aqueous-phase Ge–Cl scission of Ge(OH)$_3$-Cl by HCl, reactants plus 3 explicit H2O, preformed etchant complex conc. 1 M, associative mechanism by ωB97M-V/SMD//B3LYP-D4 (remark: this method missed its lab check) → ΔG‡ at 25 °C (maximum rise in G from the reactants or any prior minimum) 25.1 kJ/mol, log₁₀(k$_{TST}$/s⁻¹) per bond (25 °C, [preassociated etchant] = 1 M) 8.4
Si-H bond cleavage in SiH(GeH$_3$)$_2$-H, a SiGe cluster model, by aqueous acid hydrolysis with H$_3$O⁺, 3 more waters included explicitly, 1 mol dm⁻³ etchant, proceeds directly with no adduct by PBE0-D3(BJ)/SMD//B3LYP-D4 (remark: this method missed its lab check; probably too high, as the hydronium must stay beside the bond) → ΔG‡ at 25 °C (maximum rise in G from the reactants or any prior minimum) 129.0 kJ/mol, log10 k (Eyring, per bond, k in s⁻¹, 25 °C, 1 M etchant) -9.8